Task: estimate the optB88-vdW//rev-vdW-DF2 result for HI on C$_{2}$H$_{5}$-precovered Ru(0001) (5.9 C$_{2}$H$_{5}$/nm²) (in-plane cell area 1.02 nm²) (remark: the same calculation in rev-vdW-DF2 missed its lab check on clean surfaces).
Answer: E$_{ads}$ (negative if bound) -0.31 eV